We ran r2SCAN on YCo4Al (space group F-43m) and found that its optical reflectivity R at 450 nm is 53 %, its optical reflectivity R at 550 nm is 59 %, its optical reflectivity R at 633 nm is 60 % and its optical reflectivity R at 650 nm is 60 %.
We ran HSE06 on C9H7CrO3 (space group P-1) and found that its theoretical minimum direct band gap is 3.05 eV and its theoretical band gap with SOC is 3.01 eV.
When ordered PdGe0.25Si0.75 (space group Pm) is calculated with r2SCAN, the orbital-resolved DOS at E_F for Pd 4d (eV⁻¹ per Pd atom) is 0.16, the orbital-resolved DOS at E_F for Ge 4s (eV⁻¹ per Ge atom) is 0.072, the orbital-resolved DOS at E_F for Ge 4p (eV⁻¹ per Ge atom) is 0.25 and the orbital-resolved DOS at E_F for Si 3p (eV⁻¹ per Si atom) is 0.24.
We ran r²SCAN with spin–orbit coupling on CoRu4Ir4 (space group I4/mmm) and found that its magnetocrystalline anisotropy constant is 3.89 MJ/m³, its magnetic anisotropy energy (MAE) is 3.0 meV per magnetic atom and its spin part of the magnetisation is 0.10 T.
When Ba8AuSb5 (space group I-4) is calculated with r²SCAN+rVV10, the m_e* is 1.40 m₀.
When ordered TiTe0.5Se1.5 (space group C2/m) is calculated with r²SCAN+rVV10 (remark: metallic, and in good metals electrons carry most of the heat), the Pugh's ductility index (B/G) is 1.48, the longitudinal sound velocity is 3.39 km/s, the transverse speed of sound is 2.02 km/s, the average acoustic velocity is 2.24 km/s, the Debye temperature is 232 K and the minimum lattice contribution to the thermal conductivity is 0.50 W/mK.
We ran r²SCAN+rVV10 on C6H18Si2Te (space group C2/c) and found that its centroid of the occupied Te 5s PDOS (E_VBM = 0) is -9.88 eV, its occupation n_5p per Te atom is 4.5 and its centroid of the occupied Te 5p PDOS (E_VBM = 0) is -1.13 eV.
When CsIn4Cl5 (space group C2/m) is calculated with r²SCAN+rVV10 shifted to the HSE06 gap, the theoretical E_onset − E_g is 0.10 eV, the optical absorption edge at 10 μm⁻¹ (direct transitions only) is 2.99 eV, the direct optical absorption coefficient α at λ = 589 nm is 0.00 per μm and the limiting efficiency of a 0.5-micrometre-thick solar cell based on the direct absorption spectrum is 8.5 %.
When BaLa4 (space group I4/mmm) is calculated with r2SCAN, the DOS(E_F) is 1.07 per eV per atom.
We ran r2SCAN on SrLa2Ir (space group R3m) and found that its occupation n_5d per La atom is 2.1, its occupied La 5d band centre relative to E_F is -2.07 eV, its occupation n_4f per La atom is 0.2, its occupied La 4f band centre relative to E_F is -2.39 eV, its occupation n_5d per Ir atom is 8.0 and its occupied Ir 5d band centre relative to E_F is -2.80 eV.
When RbK2Te3 (space group Cmcm) is calculated with r²SCAN+rVV10, the first-neighbor distance r(Te–Te) is 3.05 Å, the K–Te nearest-neighbor distance is 3.41 Å and the Rb–Te nearest-neighbor distance is 3.59 Å.
When BaPt2S4 (space group P21/m) is calculated with r2SCAN, the pressure coefficient of the band gap dE_g/dP is -19.3 meV/GPa, the theoretical V(dE_g/dV) is 1.03 eV, the theoretical a_V (lowest direct gap) is -0.12 eV and the bulk modulus under hydrostatic loading is 53.1 GPa.